[r2SCAN+rVV10] Sr4As2O (space group I4/mmm, tetragonal): bulk modulus B = 53 GPa
[DFT-r2SCAN] AlGaCu2Te4 (space group I-4, tetragonal): bulk modulus B = 55 GPa
[DFT-r2SCAN] Gd3SiO5N (space group Cmc2_1, orthorhombic): bulk modulus B = 144 GPa
[DFT-r2SCAN] Nb4Al3MgSr8O24 (space group P4/m, tetragonal): bulk modulus B = 170 GPa
[r2SCAN+rVV10] HgBeTe2 (space group I-42d): bulk modulus B = 51 GPa
[r2SCAN+U+rVV10] MnSi2O6 (space group P-1, triclinic): bulk modulus B = 51 GPa
[DFT-PBEsol] Pd5Ra (space group P6/mmm, hexagonal): bulk modulus B = 119 GPa
[DFT-r2SCAN] Al3InN4 (space group Cm, monoclinic): bulk modulus B = 189 GPa
[r2SCAN+rVV10] GaZn3NaS5 (space group P2_12_12_1, orthorhombic): bulk modulus B = 61 GPa
[DFT-r2SCAN] AlZn2Hf (space group P4/mmm, tetragonal): bulk modulus B = 115 GPa
[DFT-r2SCAN] LaYCu6Ga4Rh4O24 (space group Fd-3): bulk modulus B = 230 GPa
[DFT-r2SCAN] 2H-TaSe2 (space group P63/mmc): bulk modulus B = 34 GPa [experiment: TaSe2 (phase not stated): bulk modulus 44 GPa]
[DFT-r2SCAN] GaMg2Ge2P5 (space group C222_1, orthorhombic): bulk modulus B = 74 GPa
[DFT-r2SCAN] Zr3Te8O22 (space group P-1, triclinic): bulk modulus B = 28 GPa
[r2SCAN+rVV10] PdTe4 (space group Pmna, orthorhombic): bulk modulus B = 41 GPa
[r2SCAN+U] Sc2Ni2O7 (space group Fd-3m, cubic): bulk modulus B = 232 GPa
[r2SCAN+rVV10] CoAgTe4 (space group P2_1/c, monoclinic): bulk modulus B = 60 GPa
[DFT-r2SCAN] Zn3Ni4Ge (space group Im-3m, cubic): bulk modulus B = 178 GPa
[DFT-r2SCAN] Sr2BaSiO5 (space group I4/mcm, tetragonal): bulk modulus B = 94 GPa
[DFT-r2SCAN] ScBC (space group P6_3/mmc, hexagonal): bulk modulus B = 231 GPa
[DFT-r2SCAN] Zn4Pd30As (space group Pmmm, orthorhombic): bulk modulus B = 176 GPa
[DFT-r2SCAN] Ti3NbO6 (space group R3): bulk modulus B = 225 GPa
[DFT-r2SCAN] Sn2Zn2MgRb2S8 (space group C2, monoclinic): bulk modulus B = 39 GPa
[r2SCAN+rVV10] La4Si2AsO8Cl (space group P2_1/m, monoclinic): bulk modulus B = 104 GPa